According to r2SCAN, Sc-doped wurtzite ZnO with Sc on 12.5% of cation sites and charge-compensating vacancies on 6.25% of cation sites (zero stress, one Zn₃₉Sc₆O₄₈ special quasirandom structure (SQS)) (remark: not checked against measurements) has a static permittivity perpendicular to c (at fixed strain) of 8.70 and a static permittivity along c (at fixed strain) of 11.23. According to r2SCAN, wurtzite ZnO with Na on 16.7% of the cation sites and B on 16.7% of the cation sites (stress-free, one quasi-random Zn32Na8B8O48 cell) (remark: not checked against measurements) has a static permittivity perpendicular to c (at fixed strain) of 9.38 and a static permittivity along c (at fixed strain) of 9.52. At the LDA level, wurtzite AlN doped with 8.33% Fe on the cation sites (zero stress, one Al₄₄Fe₄N₄₈ special quasirandom structure (SQS)) (remark: the gap is narrow, which makes responses unsure) shows a static permittivity perpendicular to c (at fixed strain) of 8.80 and a static permittivity along c (at fixed strain) of 10.45. According to PBEsol, GaN (wurtzite), Mg content 8.33% and Si content 8.33% of cation sites ((0001) epitaxial film, +2% biaxial strain, alloy modeled by one Ga₄₀Mg₄Si₄N₄₈ SQS) (remark: not checked against measurements) has a static permittivity perpendicular to c (at fixed strain) of 10.94 and a static permittivity along c (at fixed strain) of 11.57. At the HSE06 level, wurtzite ZnS doped with 33.3% Ca on the cation sites (zero stress, one Zn₃₂Ca₁₆S₄₈ special quasirandom structure (SQS)) (remark: not checked against measurements) shows a static permittivity perpendicular to c (at fixed strain) of 8.44, a static permittivity along c (at fixed strain) of 10.30, an optical permittivity perpendicular to c of 4.52 and an optical permittivity along c of 4.61. According to PBEsol, wurtzite ZnS doped with 25% Mg on the cation sites (zero stress, one Zn₃₆Mg₁₂S₄₈ special quasirandom structure (SQS)) (remark: not checked against measurements) has a static permittivity perpendicular to c (at fixed strain) of 8.18, a static permittivity along c (at fixed strain) of 8.72, an optical permittivity perpendicular to c of 5.47 and an optical permittivity along c of 5.58. At the PBEsol level, AlN (wurtzite), Sr content 12.5% and Hf content 12.5% of cation sites (zero stress, one Al₃₆Sr₆Hf₆N₄₈ special quasirandom structure (SQS)) shows a static permittivity perpendicular to c (at fixed strain) of 10.55 and a static permittivity along c (at fixed strain) of 12.39.